Computed values

cristobalite-like GeSe2 [I-42d], (110) surface, 6.1 Å film by DFT-PBE → valence band maximum below the vacuum level 5.4 eV
hexagonal lanthanum oxide [P-3m1, no. 164], (10-11) face, 11.8 Å film by HSE06@PBE → valence band maximum below the vacuum level 3.1 eV